crystal  symmetry  case  theory  result
YIrAl₄Si₂  P4/mmm  Ge substitutional on Al (Ge_{Al}), 1/16 substitution  HSE06  near-Fermi-level density of states (DOS, window half-width ≈ 0.4 eV) 0.230 states/eV per atom
Pt₈AgPd₃Ge₄  Cm  -  HSE06  near-Fermi-level density of states (DOS, window half-width ≈ 0.4 eV) 0.243 states/eV per atom; mixing energy relative to Pt₂PdGe and Pt₂AgGe in the C2/m structure 1.390 meV/atom